First-principles data

[r²SCAN] Zn₃CuNi₂Hf₃ (space group P6̄2m): size of the Ni NMR quadrupolar coupling CQ = 27.0 MHz, highest zero-field quadrupole resonance frequency of the Ni nuclei = 13.5 MHz, zz component of the Cu electric-field-gradient tensor in its principal axis system = 1.47 ×10²¹ V/m², electric field gradient asymmetry η at the copper nucleus = 0.00, size of the Cu NMR quadrupolar coupling CQ = 7.80 MHz, highest zero-field quadrupole resonance frequency of the Cu nuclei = 3.90 MHz
[r²SCAN] AlGaMg (space group P6̄m2): size of the Ga NMR quadrupolar coupling CQ = 30.3 MHz, highest zero-field quadrupole resonance frequency of the Ga nuclei = 15.1 MHz, zz component of the Al electric-field-gradient tensor in its principal axis system = 0.84 ×10²¹ V/m², electric field gradient asymmetry η at the aluminum nucleus = 0.00, size of the Al NMR quadrupolar coupling CQ = 2.99 MHz, highest zero-field quadrupole resonance frequency of the Al nuclei = 0.897 MHz
[r²SCAN] InPd₇Ge₂ (space group I4/mmm): size of the Ge NMR quadrupolar coupling CQ = 2.39 MHz, highest zero-field quadrupole resonance frequency of the Ge nuclei = 0.398 MHz
[r²SCAN] PuCu₂Rb₂S₄ (space group C2/m): size of the Cu NMR quadrupolar coupling CQ = 5.58 MHz, highest zero-field quadrupole resonance frequency of the Cu nuclei = 2.95 MHz
[r²SCAN] ZrPd7Sb2 (space group I4/mmm): size of the Sb NMR quadrupolar coupling CQ = 69.8 MHz, highest zero-field quadrupole resonance frequency of the Sb nuclei = 20.9 MHz
[r²SCAN] CoPdGa2 (space group P4/mmm): size of the Pd NMR quadrupolar coupling CQ = 7.33 MHz, highest zero-field quadrupole resonance frequency of the Pd nuclei = 2.20 MHz, zz component of the Ga electric-field-gradient tensor in its principal axis system = 0.69 ×10²¹ V/m², electric field gradient asymmetry η at the gallium nucleus = 0.00, size of the Ga NMR quadrupolar coupling CQ = 2.87 MHz, highest zero-field quadrupole resonance frequency of the Ga nuclei = 1.43 MHz
[r²SCAN] Zn₂Pd₉Ti (space group P4/mmm): size of the Zn NMR quadrupolar coupling CQ = 1.06 MHz, highest zero-field quadrupole resonance frequency of the Zn nuclei = 0.318 MHz
[r²SCAN] SnNi₃La₃ (space group P6₃/m): size of the Ni NMR quadrupolar coupling CQ = 11.3 MHz, highest zero-field quadrupole resonance frequency of the Ni nuclei = 6.08 MHz, zz component of the Sn electric-field-gradient tensor in its principal axis system = 16.7 ×10²¹ V/m², electric field gradient asymmetry η at the tin nucleus = 0.00
[r2SCAN+rVV10] Sr₄Ba₂As₃O₂ (space group I4/mmm): size of the Sr NMR quadrupolar coupling CQ = 68.9 MHz, highest zero-field quadrupole resonance frequency of the Sr nuclei = 11.5 MHz, zz component of the O electric-field-gradient tensor in its principal axis system = -0.06 ×10²¹ V/m², electric field gradient asymmetry η at the oxygen nucleus = 0.00, size of the O NMR quadrupolar coupling CQ = 0.039 MHz, highest zero-field quadrupole resonance frequency of the O nuclei = 0.012 MHz
[r²SCAN] InAu₂PtSr (space group Imm2): size of the In NMR quadrupolar coupling CQ = 79.3 MHz, highest zero-field quadrupole resonance frequency of the In nuclei = 13.2 MHz
[r²SCAN] AlGaZnTa (space group I4̄m2): size of the Zn NMR quadrupolar coupling CQ = 12.3 MHz, highest zero-field quadrupole resonance frequency of the Zn nuclei = 3.68 MHz, zz component of the Ga electric-field-gradient tensor in its principal axis system = -4.42 ×10²¹ V/m², electric field gradient asymmetry η at the gallium nucleus = 0.00, size of the Ga NMR quadrupolar coupling CQ = 18.3 MHz, highest zero-field quadrupole resonance frequency of the Ga nuclei = 9.14 MHz
[r2SCAN+rVV10] C₁₃H₁₅BrNO₅Re (space group P1̄): size of the Re NMR quadrupolar coupling CQ = 806 MHz, highest zero-field quadrupole resonance frequency of the Re nuclei = 241 MHz, zz component of the Br electric-field-gradient tensor in its principal axis system = 26.4 ×10²¹ V/m², electric field gradient asymmetry η at the bromine nucleus = 0.12, size of the Br NMR quadrupolar coupling CQ = 197 MHz, highest zero-field quadrupole resonance frequency of the Br nuclei = 98.7 MHz
[r2SCAN+rVV10] C₁₆H₁₃ClFN₃O₂S (space group P1̄): size of the Cl NMR quadrupolar coupling CQ = 75.3 MHz, highest zero-field quadrupole resonance frequency of the Cl nuclei = 37.7 MHz, zz component of the F electric-field-gradient tensor in its principal axis system = 27.4 ×10²¹ V/m², electric field gradient asymmetry η at the fluorine nucleus = 0.17
[r²SCAN] CrSr₆N₅ (space group P6₃/mcm): size of the Cr NMR quadrupolar coupling CQ = 27.3 MHz, highest zero-field quadrupole resonance frequency of the Cr nuclei = 15.6 MHz
[r²SCAN] CuPd₂Hf (space group Pmmn): size of the Pd NMR quadrupolar coupling CQ = 49.9 MHz, highest zero-field quadrupole resonance frequency of the Pd nuclei = 14.3 MHz, zz component of the Cu electric-field-gradient tensor in its principal axis system = 5.21 ×10²¹ V/m², electric field gradient asymmetry η at the copper nucleus = 0.23, size of the Cu NMR quadrupolar coupling CQ = 27.7 MHz, highest zero-field quadrupole resonance frequency of the Cu nuclei = 14.0 MHz
[r²SCAN] Al₄Pt₃PdSr₂ (space group P4̄m2): size of the Pd NMR quadrupolar coupling CQ = 185 MHz, highest zero-field quadrupole resonance frequency of the Pd nuclei = 55.4 MHz
[r²SCAN] GaCu₂Y₃ (space group P4/mmm): size of the Ga NMR quadrupolar coupling CQ = 15.6 MHz, highest zero-field quadrupole resonance frequency of the Ga nuclei = 7.82 MHz
[r²SCAN] AuSrBaGe₃ (space group Fmmm): size of the Sr NMR quadrupolar coupling CQ = 3.07 MHz, highest zero-field quadrupole resonance frequency of the Sr nuclei = 0.512 MHz
[r2SCAN+rVV10] ZrGeTe₄ (space group Cmc2₁): size of the Ge NMR quadrupolar coupling CQ = 55.2 MHz, highest zero-field quadrupole resonance frequency of the Ge nuclei = 9.17 MHz
[r²SCAN] Pd₃Rb₂S₄ (space group Fddd): size of the S NMR quadrupolar coupling CQ = 2.92 MHz, highest zero-field quadrupole resonance frequency of the S nuclei = 1.56 MHz
[r2SCAN+rVV10] C₈H₈O₂S₂ (space group P1̄): size of the S NMR quadrupolar coupling CQ = 30.0 MHz, highest zero-field quadrupole resonance frequency of the S nuclei = 17.0 MHz
[r²SCAN] NH₄CsCl₂ (space group I4₁/amd): size of the N NMR quadrupolar coupling CQ = 0.177 MHz, highest zero-field quadrupole resonance frequency of the N nuclei = 0.133 MHz, zz component of the H electric-field-gradient tensor in its principal axis system = 3.15 ×10²¹ V/m², electric field gradient asymmetry η at the hydrogen nucleus = 0.04, size of the H NMR quadrupolar coupling CQ = 0.217 MHz, highest zero-field quadrupole resonance frequency of the H nuclei = 0.165 MHz
[r2SCAN+U] SnZrCrO₆ (space group P4₂nm): size of the Zr NMR quadrupolar coupling CQ = 34.8 MHz, highest zero-field quadrupole resonance frequency of the Zr nuclei = 10.4 MHz, zz component of the Sn electric-field-gradient tensor in its principal axis system = 5.75 ×10²¹ V/m², electric field gradient asymmetry η at the tin nucleus = 0.08
[r²SCAN] V₂BiLuO₈ (space group I4̄m2): size of the Bi NMR quadrupolar coupling CQ = 135 MHz, highest zero-field quadrupole resonance frequency of the Bi nuclei = 22.4 MHz